{"formula": "nickel thallium selenide Ni2TlSe2", "sg": "I4/mmm", "xc": "DFT-PBEsol", "formation energy [eV/atom]": -0.27}
{"formula": "PbSrBiSbO6", "sg": "F-43m", "xc": "AM05", "formation energy [eV/atom]": -1.48}